DFT results

According to r²SCAN+rVV10, Na2Cd2TeO6 [C2/m] has a mean atomic volume of 13 Å³/atom.
At the r²SCAN+rVV10 level, Li2BeF4 [P-1] shows a mass density of 2.33 g/cm³ and an atomisation energy per atom of 4.86 eV atom⁻¹.
At the r²SCAN+rVV10 level, Lu6MoSb2 [P-62m] shows a spin polarization of the current (negative for minority spin) of 0.0 %, a root mean square Fermi velocity of 2.30 10⁵ m/s, a minimum plasma frequency over all directions of 0.83 eV, a product of bulk resistivity and electron mean free path of 100.7 10⁻¹⁶ Ω m², a ρ_0λ along the optimal transport axis of 82.5 10⁻¹⁶ Ω m² and a ρλ along the worst axis of 180.0 10⁻¹⁶ Ω m².
According to HSE06, ScZnAgS3 [R3m, #160] has a computed band gap of 1.9 eV.
At the r²SCAN+rVV10 level, TiWO10P2 [Pc, #7] shows a mass density of 4.05 g/cm³, a ΔE vs. competing phases of 7 meV/atom and an atomisation energy per atom of 6.10 eV atom⁻¹.
According to r²SCAN+rVV10, Ni2Hf3Ge3 [Cmcm, #63] has a mean atomic volume of 16 Å³/atom.
According to r²SCAN, SrGaSi [I41md] has a formation enthalpy of -0.5 eV atom⁻¹.
According to optB86b-vdW, Ca2C2AsN3 [C2, #5] has a mass density of 2.34 g/cm³.
According to r²SCAN, Tl8B2Se6BrCl [Amm2, #38] has a mass density of 6.65 g/cm³, a ΔE vs. competing phases of 12 meV/atom and an atomisation energy per atom of 3.14 eV atom⁻¹.
According to r²SCAN+rVV10, ZnLiNaBr4 [Pna2_1, #33] has a max. k_t² of 11.3 %, a maximum longitudinal piezoelectric stress coefficient of 0.36 C m⁻², a max. clamped-film piezoelectric constant e31,f of 0.40 C m⁻², a (e31,f²/ε)_max of 3.1 GPa and a max. thickness-shear k² of 22.2 %.
According to G0W0 with spin-orbit coupling, BST 50/50 (BaSrTi2O6) [R3m, #160] has a computed band gap of 4.0 eV. When Ba0.5Sr0.5TiO3 (alloy, Pm-3m) is measured, the optical gap is 3.96 eV (film).
According to r²SCAN+rVV10, HfLiSe2 [R-3m, #166] has a mass density of 7.30 g/cm³, a ΔE vs. competing phases of 40 meV/atom, an atomisation energy per atom of 4.88 eV atom⁻¹ and a DOS at E_F of 0.33 per eV per atom.